Computed values

[r2SCAN+rVV10] C8H13NO5S (#36): 2p orbital population per C atom (occupied states) = 2.5, occupied C 2p band center relative to the valence band maximum = -6.12 eV, 1s orbital population per H atom (occupied states) = 0.6, occupied H 1s band center relative to the valence band maximum = -5.89 eV, 2p orbital population per O atom (occupied states) = 4.5, occupied O 2p band center relative to the valence band maximum = -4.51 eV
[r2SCAN shifted to the HSE06 gap] Li2PuMo2O10 (#2): long-wavelength index of refraction = 1.91, clamped-ion dielectric permittivity ε(∞) = 3.64, real refractive index (589 nm) = 1.95, birefringence in the long-wavelength limit = 0.085, birefringence at 589 nm = 0.087, V-number = 27
[r2SCAN+U] dicalcium manganate (#64): CBM effective mass = 0.46 m_0
[r²SCAN] Hf5CuSb3 (#193): mean atomic volume = 20 Å3/atom
[r2SCAN+rVV10] Ba8SbAs3Br4 (#166): 5p orbital population per Ba atom (occupied states) = 6.0, occupied Ba 5p band center relative to the valence band maximum = -13.07 eV, 5s orbital population per Sb atom (occupied states) = 1.8, occupied Sb 5s band center relative to the valence band maximum = -7.21 eV, 5p orbital population per Sb atom (occupied states) = 5.0, occupied Sb 5p band center relative to the valence band maximum = -0.39 eV
[r²SCAN] Ba2PtZn7 (#115): energy width ΔE of the hyperbolic window = 0.00 eV, avg. Im ε_inter for λ from 800 to 2500 nm = 44
[r²SCAN] SrAl2Si2O8 (P21/c): average Bader charge of Sr = 1.72 e, average Bader charge of Al = 2.58 e, average Bader charge of Si = 3.33 e, average Bader charge of O = -1.69 e
[r²SCAN] Zn2SnS4 (I-42m): shear modulus μ = 24.7 GPa, Young's modulus = 62.0 GPa, lateral contraction ratio ν = 0.25, density = 3.97 g/cc, bulk modulus −V(∂P/∂V) = 41.8 GPa, universal elastic anisotropy index = 1.1
[r²SCAN] LiAg2PS4 (#121): electron DOS mass m_de = 0.38 m_0, effective density of states in the conduction band at 300 K = 5.9e+18 cm^-3, energy separation to the next conduction band = 0.97 eV, effective mass of holes = 1.4 m_0, density of states effective mass of holes = 3.0 m_0, hole effective density of states (Nv) at 300 K = 1.3e+20 cm^-3
[r²SCAN] La2Ni7Al3 (#10): resistivity–mean free path product along the worst axis = 17.1 ×10⁻¹⁶ Ω m²
[r²SCAN] Pd8Cu2Ge (#12): resistivity–mean free path product along the worst axis = 18.1 ×10⁻¹⁶ Ω m²
[r²SCAN] Y2Pd4InSi3 (#115): 5p orbital population per In atom (occupied states) = 2.2, occupied In 5p band centre relative to E_F = -3.58 eV, 3p orbital population per Si atom (occupied states) = 2.9, occupied Si 3p band centre relative to E_F = -3.44 eV